Simulation summary

Y3Zn2In2 (C2/m) by r²SCAN → avg. Bader vol. (Y) 18.3 Å³, avg. Bader vol. (Zn) 23.0 Å³, avg. Bader vol. (In) 36.2 Å³
Ba3Au (P4/mmm) by r²SCAN → lightness (L*) 79, CIE a* -2, CIELAB b* 12, chroma C* 12
yttrium titanium tantalate (YTiTaO6) (P2_1/c) by r²SCAN → cohesive energy with SOC 7.18 eV atom⁻¹
Nb2Pd3S8 (Pbam) by r²SCAN → pressure derivative of the band gap -67.6 meV/GPa, calculated dE_g/d ln V 1.59 eV, calculated dE_g^dir/d ln V 1.40 eV, bulk modulus 23.5 GPa